Relaxed structures from a DFT study of an O vacancy near the interface of orthorhombic HfO2(100) on amorphous Al2O3

They can include metastable forms and reference structures, such as a clean host or a free molecule. Learned potentials proposed many of the starting structures, and made any amorphous part.

A periodic cell (Al54Hf50O180, charge +1, net moment 1 μB), relaxed in r2SCAN:
284
Lattice="11.2608 0 0 0.0512 11.2991 0 0 0 24.4026" pbc="T T T"
O 6.205 1.484 0.102
O 1.423 3.431 0.129
O 3.51 8.233 0.109
O 4.542 10.705 0.104
O 4.697 4.528 0.177
O 5.895 7.322 0.213
O 8.015 8.583 0.155
O 10.318 10.033 0.363
O 9.001 2.128 0.482
O 10.932 6.439 0.48
O 1.89 10.926 0.534
Hf 4.193 6.451 0.999
Hf 6.441 11.013 0.985
Hf 1.936 1.685 1.101
Hf 8.796 4.212 1.073
Hf 11.059 8.28 1.266
Hf 1.077 5.077 1.395
Hf 9.939 0.611 1.547
Hf 5.564 2.997 1.467
Hf 3.32 9.722 1.509
Hf 7.539 7.275 1.619
O 3.8 1.797 1.809
O 8.239 10.864 1.918
O 10.583 4.001 2.011
O 1.563 8.545 2.034
O 5.939 6.011 2.161
O 0.506 1.145 2.489
O 7.345 3.389 2.509
O 2.846 5.643 2.48
O 9.503 7.912 2.512
O 5.155 10.19 2.499
O 6.096 1.2 2.674
O 1.641 3.418 2.728
O 8.387 5.66 2.704
O 3.915 7.971 2.704
O 10.598 10.247 2.858
O 0.417 6.368 3.06
O 9.419 1.73 3.212
O 4.913 3.861 3.225
O 7.12 8.53 3.154
O 2.708 10.867 3.176
Hf 4.375 0.664 3.736
Hf 11.131 2.893 3.745
Hf 8.861 9.657 3.749
Hf 6.597 5.1 3.834
Hf 2.154 7.4 3.75
Hf 7.581 1.83 4.073
Hf 3.087 4.085 4.083
Hf 9.875 6.346 4.081
Hf 5.328 8.642 4.127
Hf 0.861 10.863 4.113
O 3.167 2.013 4.607
O 9.975 4.306 4.63
O 0.968 8.806 4.633
O 7.708 11.07 4.615
O 5.451 6.574 4.657
O 0.166 1.303 5.113
O 2.426 5.827 5.092
O 9.191 8.088 5.105
O 4.685 10.386 5.131
O 6.939 3.529 5.154
O 5.798 1.307 5.339
O 8.085 5.817 5.329
O 3.57 8.102 5.346
O 1.324 3.554 5.36
O 10.335 10.335 5.402
O 8.814 2.022 5.826
O 4.334 4.287 5.824
O 11.092 6.546 5.798
O 6.592 8.829 5.827
O 2.079 11.052 5.859
Hf 1.953 1.804 6.389
Hf 8.723 4.078 6.391
Hf 4.23 6.345 6.382
Hf 10.985 8.603 6.388
Hf 6.495 10.878 6.393
Hf 9.963 0.622 6.722
Hf 5.485 2.871 6.735
Hf 0.982 5.125 6.714
Hf 7.758 7.395 6.711
Hf 3.267 9.665 6.746
O 6.07 6.218 7.227
O 3.779 1.698 7.278
O 10.548 3.955 7.275
O 1.548 8.534 7.276
O 8.3 10.771 7.292
O 0.486 1.12 7.723
O 7.262 3.406 7.742
O 2.756 5.647 7.682
O 9.528 7.923 7.749
O 5.067 10.17 7.789
O 6.139 1.147 8.006
O 1.625 3.38 8.019
O 8.439 5.647 7.952
O 3.913 7.918 7.964
O 10.637 10.161 7.993
O 0.405 6.25 8.443
O 9.388 1.747 8.48
O 4.906 3.956 8.478
O 7.177 8.465 8.455
O 2.712 10.746 8.503
Hf 4.389 0.579 9.036
Hf 11.082 2.857 9.029
Hf 6.618 5.137 8.992
Hf 2.138 7.357 8.984
Hf 8.841 9.68 9.057
Hf 9.864 6.363 9.342
Hf 0.842 10.775 9.292
Hf 7.588 1.839 9.415
Hf 3.105 3.995 9.355
Hf 5.386 8.547 9.392
O 5.358 6.498 9.805
O 3.179 1.95 9.91
O 0.938 8.756 9.895
O 10.023 4.329 9.976
O 7.685 11.11 9.95
O 2.444 5.723 10.215
O 0.189 1.202 10.284
O 6.97 3.579 10.344
O 9.266 8.092 10.39
O 8.032 5.86 10.515
O 4.725 10.311 10.483
O 3.518 8.036 10.624
O 10.271 10.392 10.59
O 5.715 1.338 10.695
O 1.303 3.47 10.697
O 6.732 8.858 11.007
O 8.834 2.02 11.162
O 4.333 4.228 11.206
O 11.067 6.578 11.178
O 2.087 10.885 11.174
Hf 1.867 1.562 11.504
Hf 8.585 4.15 11.641
Hf 4.085 6.263 11.602
Hf 11.015 8.713 11.621
Hf 6.489 10.828 11.696
Hf 0.79 5.023 11.899
Hf 7.846 7.392 11.939
Hf 9.964 0.61 12.149
Hf 3.384 9.518 12.082
Hf 5.328 2.749 12.193
O 5.885 6.78 12.326
O 10.39 4.077 12.644
O 3.406 1.969 12.721
O 2.365 5.889 12.713
O 1.493 8.498 12.749
O 8.392 10.633 12.657
O 0.392 1.623 12.913
O 7.088 3.402 12.961
O 8.305 5.691 13.079
O 9.638 8.059 13.086
O 5.186 9.808 13.146
O 11.057 10.308 13.07
O 6.123 0.953 13.207
O 3.803 7.692 13.387
O 7.349 8.231 13.811
O 9.371 1.928 13.917
Al 10.912 2.943 13.943
O 1.352 3.86 13.88
Al 5.602 7.747 13.876
O 2.85 10.422 13.863
Al 2.101 7.136 14.014
Al 8.628 9.488 14.048
Al 2.884 2.896 14.146
O 4.413 3.783 14.116
Al 1.184 9.889 14.151
Al 7.864 2.705 14.37
O 0.308 6.335 14.423
Al 7.654 5.71 14.721
Al 10.134 7.331 14.698
Al 6.355 0.376 14.846
O 5.904 6.06 14.784
Al 4.185 9.934 14.978
Al 4.464 5.137 15.208
O 1.564 8.398 15.249
O 7.746 10.556 15.224
O 8.057 4.123 15.418
Al 0.958 4.938 15.388
O 2.75 5.796 15.351
O 9.98 9.032 15.351
O 6.896 1.868 15.549
O 2.347 2.12 15.526
O 5.222 8.502 15.456
O 10.761 3.835 15.583
O 0.758 10.968 15.576
O 8.88 6.585 15.705
O 5.037 11.283 15.808
Al 1.659 0.909 16.467
O 3.185 9.934 16.489
Al 10.943 9.968 16.52
Al 9.331 3.957 16.657
Al 2.174 8.627 16.911
Al 8.151 10.288 16.92
O 4.421 4.871 16.974
Al 6.066 8.118 16.966
O 1.133 5.24 17.212
Al 7.238 2.01 17.255
O 8.994 2.319 17.307
O 7.799 8.613 17.279
O 6.602 6.442 17.392
O 9.751 10.885 17.395
Al 2.891 5.673 17.463
Al 4.309 10.929 17.489
Al 8.485 6.863 17.61
O 7.204 0.284 17.745
O 0.461 1.425 17.69
O 2.807 0.691 17.823
O 3.051 7.393 17.763
O 0.679 9.176 17.751
O 5.262 9.322 17.922
Al 5.878 4.917 17.993
O 8.929 5.063 17.973
O 6.393 3.24 18.097
Al 10.069 1.191 18.212
O 10.235 7.158 18.201
Al 0.169 5.864 18.574
O 5.002 0.109 19.089
Al 1.649 1.189 19.106
Al 11.22 8.358 19.206
O 3.069 5.399 19.297
Al 6.921 0.022 19.48
O 1.138 7.038 19.475
Al 4.945 9.279 19.637
O 10.154 2.162 19.74
O 1.645 2.933 19.679
O 7.87 6.766 19.707
O 10.757 4.793 19.801
O 5.803 5.02 19.77
Al 2.991 7.303 19.754
O 3.133 9.246 19.8
Al 8.931 5.147 19.93
O 0.519 11.244 19.889
O 8.797 0.182 19.96
O 4.893 7.529 20.03
O 9.69 8.922 20.065
O 4.419 2.815 20.187
Al 3.055 3.907 20.185
O 6.797 1.58 20.259
Al 6.246 3.321 20.255
O 8.069 3.687 20.328
Al 4.439 1.069 20.443
Al 0.066 3.252 20.386
O 6.498 9.888 20.369
O 2.727 0.656 20.481
Al 8.57 1.962 20.59
Al 6.217 6.529 20.579
Al 10.268 10.567 20.642
Al 1.994 10.326 20.655
O 0.704 9.034 20.875
Al 8.755 7.716 21.044
O 9.155 6.005 21.575
O 2.762 7.273 21.814
O 5.007 0.239 21.936
O 2.555 4.297 21.911
O 7.281 8.227 21.941
O 0.247 2.769 22.089
Al 6.257 9.983 22.138
O 6.131 3.175 22.16
Al 0.185 8.026 22.211
O 6.197 5.984 22.325
O 8.745 1.968 22.363
O 0.351 6.267 22.387
O 2.544 10.28 22.421
O 10.355 10.648 22.407
Al 2.043 5.866 22.612
O 9.746 8.137 22.664
Al 1.831 2.964 22.872
Al 2.764 8.601 23.003
Al 3.699 0.147 23.108
Al 5.871 4.529 23.229
Al 9.966 5.906 23.22
Al 7.262 2.28 23.303
O 7.463 10.674 23.315
O 2.814 1.635 23.419
Al 10.182 2.422 23.38
Al 7.115 7.215 23.373
Al 9.015 9.66 23.481
O 0.97 8.766 23.616
O 9.953 4.179 23.727
Al 0.476 10.664 23.719
O 11.231 1.125 24.213
O 2.379 5.894 24.335
O 8.347 6.088 24.316
O 7.067 3.79 24.351

A periodic cell (Al54Hf50O180, charge +1, net moment 1 μB), relaxed in r2SCAN:
284
Lattice="11.2608 0 0 0.0512 11.2991 0 0 0 24.4026" pbc="T T T"
O 7.078 3.943 0.018
O 4.559 10.663 0.045
O 6.161 1.587 0.075
O 1.392 3.41 0.138
O 8.557 6.111 0.126
O 3.693 8.157 0.078
O 7.518 8.656 0.123
O 4.653 4.464 0.237
O 10.08 10.039 0.389
O 8.978 2.177 0.526
O 11.063 6.457 0.514
O 1.874 10.955 0.497
Hf 6.412 11.087 0.981
Hf 1.907 1.674 1.115
Hf 8.824 4.233 1.129
Hf 4.13 6.362 1.067
Hf 11.079 8.314 1.242
Hf 1.064 5.066 1.41
Hf 5.524 3.029 1.462
Hf 7.541 7.188 1.549
Hf 3.279 9.697 1.462
Hf 9.86 0.621 1.562
O 3.777 1.775 1.798
O 1.587 8.538 2.04
O 8.167 10.885 1.966
O 10.6 4.029 2.067
O 5.917 6.125 2.223
O 9.432 7.897 2.415
O 0.458 1.132 2.486
O 7.307 3.397 2.542
O 2.806 5.619 2.518
O 5.107 10.185 2.455
O 6.062 1.202 2.676
O 1.639 3.379 2.747
O 3.888 7.955 2.703
O 8.354 5.637 2.775
O 10.578 10.21 2.841
O 0.405 6.378 3.099
O 7.1 8.509 3.125
O 2.676 10.854 3.136
O 9.392 1.741 3.234
O 4.883 3.904 3.23
Hf 4.346 0.635 3.719
Hf 8.809 9.624 3.708
Hf 11.123 2.882 3.766
Hf 2.138 7.4 3.774
Hf 6.585 5.098 3.859
Hf 7.546 1.829 4.078
Hf 3.067 4.067 4.109
Hf 9.865 6.334 4.075
Hf 5.327 8.615 4.097
Hf 0.831 10.852 4.101
O 3.158 1.995 4.61
O 0.955 8.805 4.634
O 7.698 11.058 4.619
O 9.971 4.301 4.657
O 5.434 6.568 4.69
O 0.155 1.287 5.117
O 2.408 5.815 5.114
O 9.187 8.073 5.076
O 4.68 10.361 5.106
O 6.915 3.524 5.177
O 5.778 1.295 5.337
O 1.307 3.537 5.375
O 8.066 5.803 5.355
O 3.551 8.089 5.351
O 10.327 10.327 5.399
O 8.793 2.015 5.834
O 4.314 4.273 5.843
O 11.074 6.54 5.815
O 6.587 8.817 5.816
O 2.076 11.04 5.842
Hf 1.943 1.784 6.39
Hf 8.714 4.069 6.402
Hf 4.213 6.337 6.393
Hf 10.969 8.597 6.381
Hf 6.487 10.863 6.376
Hf 9.945 0.609 6.715
Hf 5.476 2.857 6.738
Hf 0.965 5.119 6.719
Hf 7.74 7.386 6.708
Hf 3.256 9.653 6.735
O 6.055 6.215 7.242
O 3.768 1.685 7.279
O 10.537 3.95 7.288
O 1.532 8.527 7.277
O 8.287 10.758 7.292
O 0.473 1.105 7.722
O 2.741 5.633 7.699
O 9.51 7.917 7.743
O 7.252 3.396 7.758
O 5.053 10.158 7.779
O 6.133 1.134 7.999
O 1.613 3.365 8.021
O 8.426 5.639 7.963
O 3.897 7.909 7.968
O 10.624 10.15 7.996
O 0.394 6.247 8.45
O 9.379 1.737 8.481
O 4.896 3.946 8.483
O 7.165 8.459 8.458
O 2.7 10.738 8.498
Hf 4.38 0.57 9.024
Hf 11.071 2.845 9.028
Hf 6.604 5.131 8.995
Hf 2.123 7.354 8.985
Hf 8.831 9.672 9.051
Hf 3.091 3.994 9.349
Hf 9.851 6.36 9.338
Hf 0.832 10.769 9.286
Hf 7.577 1.838 9.407
Hf 5.374 8.539 9.386
O 5.343 6.493 9.809
O 3.175 1.944 9.904
O 0.93 8.753 9.898
O 7.686 11.107 9.948
O 10.016 4.327 9.974
O 2.424 5.72 10.224
O 0.182 1.192 10.287
O 6.955 3.572 10.354
O 9.261 8.089 10.393
O 8.021 5.857 10.516
O 4.72 10.303 10.483
O 3.506 8.032 10.629
O 10.266 10.386 10.596
O 5.711 1.33 10.671
O 1.298 3.461 10.692
O 6.728 8.852 11.006
O 8.833 2.019 11.156
O 4.322 4.229 11.198
O 11.059 6.581 11.18
O 2.082 10.877 11.174
Hf 1.871 1.557 11.495
Hf 8.59 4.149 11.63
Hf 4.082 6.261 11.6
Hf 11.013 8.712 11.623
Hf 6.49 10.823 11.674
Hf 0.799 5.029 11.882
Hf 7.848 7.39 11.937
Hf 9.968 0.611 12.139
Hf 3.378 9.517 12.08
Hf 5.336 2.748 12.163
O 5.884 6.783 12.324
O 10.4 4.083 12.633
O 3.414 1.959 12.708
O 2.365 5.892 12.716
O 8.389 10.632 12.661
O 1.49 8.502 12.756
O 0.399 1.619 12.909
O 7.088 3.403 12.945
O 8.316 5.693 13.073
O 9.647 8.064 13.103
O 11.049 10.31 13.087
O 6.114 0.943 13.171
O 5.193 9.793 13.156
O 3.801 7.694 13.392
O 7.364 8.218 13.822
O 9.384 1.939 13.903
Al 10.922 2.949 13.925
O 1.365 3.85 13.88
Al 5.604 7.764 13.862
O 2.848 10.423 13.864
Al 2.099 7.142 14.012
Al 8.646 9.485 14.047
Al 2.897 2.883 14.134
O 4.417 3.786 14.081
Al 1.182 9.894 14.161
Al 7.88 2.721 14.344
O 0.319 6.341 14.422
Al 7.659 5.737 14.708
Al 10.152 7.337 14.71
Al 6.372 0.353 14.799
O 5.911 6.073 14.779
Al 4.195 9.932 14.962
Al 4.469 5.142 15.165
O 7.76 10.541 15.234
O 2.754 5.794 15.34
O 1.567 8.402 15.26
O 8.039 4.14 15.399
Al 0.968 4.938 15.372
O 9.993 9.031 15.384
O 6.933 1.837 15.49
O 2.383 2.106 15.525
O 5.235 8.504 15.451
O 10.76 3.856 15.56
O 0.765 10.962 15.606
O 8.905 6.573 15.718
O 4.996 -0.001 15.773
Al 1.682 0.908 16.472
O 3.211 9.928 16.486
Al 9.327 4.015 16.62
Al 10.972 9.945 16.563
O 4.436 4.849 16.919
Al 6.095 8.122 16.945
Al 2.201 8.619 16.916
Al 8.181 10.286 16.928
Al 7.28 2.002 17.18
O 9.03 2.352 17.226
O 1.148 5.217 17.198
O 7.83 8.612 17.293
Al 2.911 5.639 17.421
O 6.616 6.447 17.405
O 9.781 10.892 17.437
Al 4.329 10.971 17.447
Al 8.521 6.874 17.635
O 0.5 1.431 17.707
O 3.083 7.361 17.735
O 7.273 0.31 17.757
O 2.802 0.663 17.837
O 0.714 9.152 17.79
Al 5.913 4.851 17.891
O 5.325 9.387 17.871
O 6.404 3.197 17.979
O 8.921 5.071 17.979
Al 10.098 1.255 18.108
O 10.277 7.137 18.245
Al 0.207 5.832 18.58
O 5.018 0.221 19.018
Al 1.655 1.106 19.146
O 3.087 5.34 19.257
Al 11.293 8.325 19.281
Al 6.864 0.08 19.462
O 1.196 6.985 19.479
Al 4.934 9.254 19.547
O 10.102 2.058 19.728
O 1.637 2.847 19.725
O 5.808 4.971 19.656
O 7.924 6.821 19.708
Al 3.031 7.228 19.702
O 10.779 4.712 19.761
O 3.159 9.193 19.762
Al 8.974 5.128 19.938
O 4.941 7.518 19.889
O 0.531 11.17 19.949
O 8.644 0.124 20.145
O 9.773 8.899 20.123
Al 3.014 3.884 20.208
O 4.405 2.832 20.271
O 8.065 3.679 20.301
Al 6.254 6.485 20.326
Al 4.447 1.084 20.437
O 6.714 1.613 20.357
Al 0.034 3.163 20.38
Al 6.216 3.381 20.388
O 6.363 9.942 20.361
O 2.757 0.569 20.513
Al 8.518 1.945 20.632
Al 2.042 10.225 20.712
Al 10.209 10.584 20.655
O 0.813 8.933 20.963
Al 8.842 7.699 21.108
O 9.244 5.99 21.555
O 3.025 7.139 21.776
O 2.491 4.285 21.91
O 5.021 0.277 21.966
O 7.604 8.696 22.034
O 0.185 2.724 22.091
O 6.365 6.26 22.07
Al 6.41 10.311 22.085
O 6.137 3.524 22.229
O 8.666 2.063 22.403
O 0.44 6.341 22.424
Al 0.253 8.099 22.387
O 2.839 10.042 22.373
O 10.285 10.569 22.412
Al 2.101 5.88 22.63
O 9.783 8.014 22.839
Al 3.565 8.489 22.776
Al 1.773 2.958 22.872
Al 3.657 0.136 23.11
Al 6.697 7.667 23.179
Al 7.184 2.497 23.319
Al 10.002 5.977 23.272
O 2.741 1.6 23.374
Al 10.127 2.454 23.413
Al 5.98 4.951 23.38
Al 8.858 9.592 23.431
O 7.459 10.854 23.404
O 9.992 4.212 23.76
O 0.829 8.897 23.814
Al 0.293 10.653 23.807
O 11.138 1.107 24.229
O 5.878 6.653 24.329
O 2.411 5.859 24.357

A periodic cell (Al54Hf50O180, charge +1, net moment 1 μB), relaxed in r2SCAN:
284
Lattice="11.2608 0 0 0.0512 11.2991 0 0 0 24.4026" pbc="T T T"
O 3.509 8.189 0.029
O 4.555 10.643 0.041
O 6.184 1.502 0.113
O 1.426 3.438 0.13
O 4.688 4.527 0.16
O 5.879 7.294 0.175
O 7.965 8.608 0.164
O 8.924 2.148 0.445
O 10.17 10.146 0.412
O 10.925 6.458 0.505
O 1.881 10.975 0.504
Hf 4.175 6.44 1.002
Hf 6.407 11.035 1.014
Hf 1.908 1.7 1.109
Hf 8.785 4.249 1.077
Hf 11.048 8.341 1.234
Hf 1.061 5.088 1.397
Hf 3.268 9.694 1.434
Hf 5.542 3.013 1.465
Hf 9.882 0.66 1.565
Hf 7.524 7.292 1.625
O 3.782 1.798 1.791
O 10.567 3.981 2.002
O 1.549 8.542 2.035
O 8.184 10.907 1.963
O 5.931 6.023 2.157
O 0.474 1.157 2.493
O 7.323 3.398 2.515
O 2.829 5.644 2.49
O 9.466 7.928 2.506
O 5.097 10.197 2.465
O 6.057 1.208 2.685
O 1.624 3.423 2.731
O 8.373 5.669 2.702
O 3.891 7.97 2.674
O 10.577 10.259 2.853
O 0.404 6.347 3.085
O 7.084 8.554 3.147
O 2.675 10.857 3.137
O 9.387 1.758 3.231
O 4.889 3.874 3.222
Hf 4.33 0.654 3.72
Hf 2.133 7.401 3.747
Hf 8.843 9.663 3.746
Hf 11.115 2.905 3.754
Hf 6.581 5.104 3.832
Hf 7.545 1.834 4.082
Hf 3.066 4.092 4.086
Hf 9.859 6.363 4.077
Hf 5.293 8.644 4.111
Hf 0.844 10.869 4.103
O 3.139 2.012 4.597
O 9.956 4.319 4.63
O 5.421 6.575 4.647
O 0.942 8.807 4.626
O 7.691 11.076 4.628
O 0.147 1.307 5.113
O 2.406 5.831 5.1
O 9.168 8.097 5.107
O 4.663 10.385 5.116
O 6.914 3.535 5.159
O 5.771 1.308 5.343
O 8.061 5.824 5.323
O 3.545 8.105 5.336
O 1.305 3.559 5.363
O 10.317 10.341 5.399
O 8.79 2.03 5.832
O 4.313 4.286 5.826
O 11.068 6.553 5.806
O 6.562 8.826 5.819
O 2.067 11.055 5.847
Hf 1.935 1.806 6.386
Hf 8.707 4.086 6.388
Hf 4.212 6.347 6.379
Hf 10.967 8.609 6.386
Hf 6.478 10.877 6.388
Hf 9.943 0.626 6.718
Hf 5.468 2.872 6.735
Hf 0.963 5.131 6.713
Hf 7.738 7.402 6.707
Hf 3.249 9.667 6.741
O 6.053 6.218 7.222
O 3.76 1.7 7.276
O 10.53 3.959 7.275
O 1.531 8.537 7.274
O 8.282 10.771 7.292
O 0.47 1.12 7.719
O 7.248 3.408 7.744
O 2.741 5.648 7.684
O 9.512 7.926 7.749
O 5.048 10.171 7.783
O 8.423 5.652 7.949
O 6.124 1.148 8.007
O 1.608 3.382 8.018
O 3.898 7.919 7.958
O 10.621 10.164 7.992
O 0.392 6.253 8.445
O 9.374 1.746 8.482
O 4.892 3.958 8.479
O 7.161 8.469 8.452
O 2.695 10.748 8.498
Hf 4.375 0.579 9.032
Hf 11.068 2.857 9.027
Hf 6.605 5.137 8.99
Hf 2.126 7.358 8.982
Hf 8.829 9.681 9.054
Hf 9.85 6.366 9.339
Hf 0.828 10.777 9.289
Hf 7.574 1.841 9.414
Hf 3.09 3.997 9.352
Hf 5.372 8.548 9.388
O 5.345 6.5 9.801
O 3.167 1.951 9.907
O 0.928 8.758 9.894
O 7.676 11.111 9.95
O 10.011 4.33 9.974
O 2.431 5.725 10.216
O 0.179 1.203 10.283
O 6.957 3.579 10.348
O 9.257 8.094 10.391
O 8.021 5.86 10.513
O 4.716 10.311 10.48
O 3.507 8.037 10.622
O 10.264 10.392 10.591
O 5.705 1.336 10.692
O 1.293 3.471 10.697
O 6.721 8.855 11.005
O 8.825 2.02 11.162
O 4.323 4.228 11.205
O 11.058 6.579 11.178
O 2.078 10.884 11.173
Hf 1.861 1.562 11.501
Hf 8.581 4.149 11.638
Hf 4.078 6.263 11.598
Hf 11.01 8.713 11.621
Hf 6.482 10.826 11.691
Hf 0.786 5.026 11.898
Hf 7.842 7.391 11.937
Hf 9.959 0.61 12.146
Hf 3.375 9.52 12.08
Hf 5.326 2.75 12.188
O 5.882 6.773 12.322
O 10.389 4.075 12.644
O 3.404 1.96 12.717
O 2.364 5.885 12.715
O 8.388 10.628 12.653
O 1.486 8.495 12.754
O 0.389 1.618 12.912
O 7.084 3.406 12.962
O 8.308 5.691 13.077
O 9.64 8.057 13.091
O 5.18 9.808 13.145
O 11.05 10.307 13.077
O 6.127 0.952 13.2
O 3.802 7.689 13.384
O 7.35 8.228 13.809
O 9.371 1.927 13.915
Al 10.913 2.939 13.94
O 1.356 3.849 13.883
Al 5.602 7.741 13.868
O 2.845 10.416 13.865
Al 2.102 7.133 14.014
Al 8.636 9.483 14.043
Al 2.885 2.88 14.149
O 4.415 3.768 14.109
Al 1.179 9.885 14.159
Al 7.866 2.705 14.365
O 0.315 6.328 14.422
Al 7.663 5.707 14.721
Al 10.144 7.327 14.699
Al 6.364 0.368 14.835
O 5.913 6.055 14.782
Al 4.188 9.927 14.97
Al 4.476 5.125 15.196
O 7.753 10.547 15.221
O 1.569 8.389 15.257
O 8.06 4.12 15.421
Al 0.963 4.929 15.386
O 2.76 5.783 15.35
O 5.226 8.493 15.447
O 9.992 9.025 15.36
O 6.906 1.859 15.54
O 2.354 2.106 15.534
O 10.765 3.829 15.582
O 0.764 10.956 15.594
O 8.894 6.576 15.709
O 5.039 11.283 15.793
Al 1.669 0.898 16.485
O 3.194 9.928 16.49
Al 10.959 9.948 16.542
Al 9.339 3.957 16.658
Al 6.086 8.101 16.946
Al 2.19 8.615 16.918
Al 8.166 10.276 16.914
O 4.441 4.853 16.957
Al 7.253 2.002 17.242
O 1.144 5.231 17.209
O 9.008 2.314 17.304
O 7.818 8.599 17.275
Al 2.908 5.653 17.439
O 6.621 6.429 17.398
O 9.762 10.874 17.402
Al 4.323 10.932 17.472
Al 8.509 6.857 17.616
O 7.219 0.277 17.735
O 0.477 1.399 17.718
O 3.087 7.374 17.748
O 2.821 0.679 17.84
O 0.699 9.158 17.774
O 5.295 9.331 17.881
Al 5.893 4.893 17.982
O 8.945 5.06 17.98
O 6.403 3.22 18.088
Al 10.077 1.187 18.209
O 10.255 7.15 18.237
Al 0.198 5.859 18.582
O 5.015 0.094 19.083
Al 1.665 1.147 19.139
O 3.099 5.367 19.27
Al 11.257 8.344 19.255
Al 6.939 0.025 19.466
O 1.186 7.022 19.472
Al 4.977 9.275 19.582
O 10.168 2.147 19.745
O 1.67 2.897 19.704
O 7.892 6.767 19.73
Al 3.038 7.259 19.729
O 10.785 4.782 19.806
O 5.811 4.995 19.761
O 3.176 9.211 19.798
Al 8.962 5.147 19.943
O 0.548 11.206 19.924
O 8.799 0.18 19.96
O 4.957 7.529 19.985
O 9.718 8.931 20.084
O 4.431 2.794 20.223
Al 3.069 3.896 20.197
O 6.8 1.57 20.266
Al 6.258 3.31 20.284
O 8.083 3.688 20.323
O 6.511 9.881 20.348
Al 0.085 3.236 20.386
O 2.752 0.607 20.518
Al 4.461 1.043 20.45
Al 6.246 6.498 20.547
Al 8.579 1.963 20.594
Al 2.034 10.263 20.699
Al 10.271 10.578 20.653
O 0.749 8.994 20.925
Al 8.784 7.73 21.07
O 9.197 6.014 21.585
O 2.968 7.192 21.762
O 5.024 0.171 21.932
O 2.556 4.322 21.912
O 7.289 8.283 21.973
O 0.253 2.784 22.095
Al 6.316 10.017 22.105
O 6.173 3.171 22.181
O 6.233 5.99 22.3
Al 0.23 8.128 22.348
O 8.764 1.982 22.358
O 0.413 6.365 22.424
O 2.718 10.103 22.402
O 10.333 10.666 22.416
Al 2.094 5.92 22.625
O 9.732 8.151 22.685
Al 3.578 8.561 22.723
Al 1.841 2.989 22.873
Al 3.673 0.133 23.093
Al 5.881 4.538 23.224
Al 10.007 5.949 23.233
O 7.441 10.698 23.316
O 2.801 1.627 23.382
Al 7.321 2.295 23.373
Al 10.186 2.458 23.373
Al 7.14 7.214 23.375
Al 8.977 9.679 23.492
O 9.966 4.21 23.736
O 0.758 8.892 23.808
Al 0.37 10.697 23.798
O 11.194 1.173 24.246
O 8.359 6.115 24.322
O 7.059 3.829 24.372
O 2.381 5.872 24.356
